compound & symmetry & functional & bulk modulus [GPa] \\
\hline
Th2GaGeTe2 & Immm, #71 & r2SCAN & 77 \\